With r2SCAN meta-GGA, we obtain for AsAu₂Na₄P (space group Amm2) an electrons per atom (filled shells, Au 5d) of 9.7, a band centre from the valence band top (filled shells, Au 5d) of -4.28 eV, an electrons per atom (filled shells, As 4s) of 1.7, a band centre from the valence band top (filled shells, As 4s) of -10.28 eV, an electrons per atom (filled shells, As 4p) of 4.4 and a band centre from the valence band top (filled shells, As 4p) of -1.91 eV.
With r2SCAN meta-GGA, we obtain for PbRe2O6 (space group R-3m) a sizes of spin moments (with spin-orbit coupling, Re) of 0.34 μB.
Calculations on AgCl₈Co₂Cs₃ (space group P3̄m1) with r2SCAN+U+rVV10 yield a volume of 30.2 Å³/atom.
Calculations on I₆KPrTl₂ (space group R3) with HSE06 hybrid DFT (remark: 4f levels left out) yield a calculated band gap of 3.66 eV.
Calculations on GaLaMnO₅ (space group Pbam) with r2SCAN+U yield a shear modulus of 78.6 GPa, a Young's modulus of 206 GPa, a Poisson ratio of 0.31, a density of 6.00 g/cm³, a hydrostatic bulk modulus of 177 GPa and a universal anisotropy index of 0.28.
With r2SCAN+rVV10, we obtain for Pt₂STe₃Y₆ (space group C2/m) a mean Bader basin volume (Y) of 16.0 Å³, a mean Bader basin volume (Pt) of 36.0 Å³, a mean Bader basin volume (Te) of 39.9 Å³ and a mean Bader basin volume (S) of 29.3 Å³.
Calculations on Ge₂LaPd₄Y (space group P6̄m2) with r2SCAN meta-GGA yield a field gradient Vzz (Ge) of 6.44 ×10²¹ V/m², a field gradient's asymmetry (Ge) of 0.00, a quadrupole coupling size (Ge) of 30.5 MHz and a highest NQR line (Ge) of 5.09 MHz.
Calculations on Hf2TiZn3 (space group P4/mmm) with r2SCAN meta-GGA yield a states at Fermi level with spin-orbit coupling of 0.25 per eV per atom and a cohesive energy with spin-orbit coupling of 3.75 eV/atom.
Calculations on BaNaNbS₄ (space group P2₁/c) with r2SCAN+rVV10 yield a quadrupole coupling size (Ba) of 31.7 MHz, a highest NQR line (Ba) of 16.8 MHz, a field gradient Vzz (Nb) of -2.09 ×10²¹ V/m², a field gradient's asymmetry (Nb) of 0.92, a quadrupole coupling size (Nb) of 16.2 MHz and a highest NQR line (Nb) of 2.50 MHz.
With r2SCAN+rVV10, we obtain for CaMgSb₂ (space group Pnma) a plasma frequency of 1.26 eV, a rms Fermi velocity of 4.43 ×10⁵ m/s, a resistivity times mean free path of 215 ×10⁻¹⁶ Ω m², a lowest plasma frequency of 0.21 eV, a highest plasma frequency of 2.02 eV and a resistivity times mean free path along best axis of 97.7 ×10⁻¹⁶ Ω m².
With r2SCAN + SOC, we obtain for BFrH₄ (space group F4̄3m) a valence spin splitting of 110 meV, a conduction spin splitting of 2 meV and a conduction spin splitting coefficient α of 0.12 eV Å.
Calculations on AcHSnZn (space group P3m1) with r2SCAN meta-GGA yield a mean Bader basin volume (Ac) of 26.4 Å³, a mean Bader basin volume (Zn) of 17.3 Å³, a mean Bader basin volume (Sn) of 34.1 Å³ and a mean Bader basin volume (H) of 8.3 Å³.
With HSE06 hybrid DFT, we obtain for Cu₂F₉K₃Mg (space group P4/mmm) a sizes of the largest moments within atomic spheres (Cu) of 0.87 μB.
Calculations on Ag₇Al₃ (space group Pmm2) with r2SCAN meta-GGA yield a unscreened plasma energy of free electrons of 5.95 eV, a least unscreened plasma energy over polarisations of 4.86 eV, a lowest plasmon of 8.81 eV, a plasmonic quality −ε1/ε2 at 633 nm of 1.2, a sunlight absorbed by an opaque piece of 19 % and a daylight through a 10 nm film of 21 %.
With r2SCAN meta-GGA, we obtain for Ba₃Ca₂Ge₂N₆ (space group C2/c) a mean Bader charge (Ba) of 1.39 e, a mean Bader charge (Ca) of 1.47 e, a mean Bader charge (Ge) of 1.83 e and a mean Bader charge (N) of -1.80 e.
With r2SCAN meta-GGA, we obtain for AgAuCuPd (space group P4mm) a resistivity times mean free path along worst axis of 11.3 ×10⁻¹⁶ Ω m².
Calculations on CLa₅Si₃ (space group P6₃/mcm) with r2SCAN meta-GGA yield an interband ε2 (0.5 eV) of 26, an interband ε2 (0.75 eV) of 22, an interband ε2 (1 eV) of 26, an interband ε2 (1.25 eV) of 20, an interband ε2 (1.5 eV) of 16 and an interband ε2 (2 eV) of 17.
Calculations on CrF₂H₂ (space group C2/m) with r2SCAN+U+rVV10 yield a mean electron effective mass of 9.00 m_e.
Calculations on SrCaHgAs2 (space group Cmc21) with r2SCAN+rVV10 yield a nearest neighbours (Hg–As) of 2.68 Å, a nearest neighbours (Ca–As) of 2.93 Å and a nearest neighbours (Sr–As) of 3.11 Å.
With r2SCAN meta-GGA, we obtain for Au₄MgZn₅ (space group C2/m) an electrons per atom (filled shells, Au 5d) of 9.8, a band centre from the Fermi level (filled shells, Au 5d) of -5.17 eV, an electrons per atom (filled shells, Zn 3d) of 10 and a band centre from the Fermi level (filled shells, Zn 3d) of -7.84 eV.
With r2SCAN+rVV10, we obtain for BiPtSr (space group P6̄m2) a volume of 27.5 Å³/atom.
With r2SCAN+rVV10, we obtain for BaMgP₂ (space group Cm) a nearest neighbours (P–P) of 2.33 Å, a nearest neighbours (Mg–P) of 2.55 Å and a nearest neighbours (Ba–P) of 3.14 Å.
Calculations on Al₁₂W (space group Im3̄) with r2SCAN meta-GGA yield an elastic constant (C11) of 183 GPa, an elastic constant (C12) of 53.5 GPa and an elastic constant (C44) of 63.6 GPa.
Calculations on As₂Au₃Rb₃ (space group R3̄m) with r2SCAN+rVV10 yield a calculated band gap of 1.39 eV.